{"formula": "titanium dioxide", "sg": "#60", "case": "same cell size and shape as SnO2", "xc": "DFT-PBE", "average nearest-neighbor distance [Å]": 1.873, "average nearest-neighbor distance at the 6-coordinate Ti site [Å]": 2.115}
{"formula": "WTeO", "case": "two-dimensional structure", "xc": "DFT-PBEsol", "average nearest-neighbor distance [Å]": 2.240, "thickness t measured between outermost atomic centres [Å]": 4.190, "lattice parameter a [Å]": 3.136, "cell parameter along the b axis [Å]": 5.146, "average nearest-neighbor distance at the 3-coordinate O site [Å]": 2.052}